Simulation summary

Calculations on Ba8RhAu2 (space group C2/m, no. 12) with r2SCAN+rVV10 yield a number of interstitial electrons per formula unit of 0.12. Calculations on Y6Au2C (space group P21/c, no. 14) with r²SCAN yield a number of interstitial electrons per formula unit of 0.56. With r²SCAN, we obtain for La4RhAg (space group F-43m) a number of interstitial electrons per formula unit of 0.04. Calculations on Ba5Sr2Au (space group Cmc21, no. 36) with r²SCAN yield a number of interstitial electrons per formula unit of 0.08.